compound & theory & r(Pt···C) of the scissile bond in the transition structure [angstrom] & imaginary frequency of the transition state (magnitude, rigid slab) [1/cm] & Bader charge on the adsorbate in the transition state (net) [e] & ΔZPE‡ (forward) [eV] \\
\hline
Pt(CH$_{3}$)(CO)$_{2}$* decomposition to Pt(CO)$_{2}$* + CH$_{3}$* on an Si-terminated PtSi(011) slab with axes labelled so that b < a < c & rev-vdW-DF2 & 2.31 & 116 & -0.38 & -0.04 \\